{"formula": "Ca1 Sc5 Se6", "sg": "C2/m, no. 12", "xc": "r²SCAN", "E_f [eV per atom]": -1.87}
{"formula": "PbTiO3", "sg": "R-3", "xc": "r²SCAN", "average atomic basin volume of lead from Bader analysis [Å³]": 29.3, "average atomic basin volume of titanium from Bader analysis [Å³]": 6.8, "average atomic basin volume of oxygen from Bader analysis [Å³]": 14.6}
{"formula": "Cu4O(PO4)2", "sg": "Pnma", "xc": "r²SCAN", "m_e* along a [m0]": 2.5, "electron m* (∥ b) [m0]": 2.8}
{"formula": "Nb3 Sn1 Ta4", "sg": "P4/mmm, no. 123", "xc": "r²SCAN", "average volume per atom [Å^3/atom]": 18.4}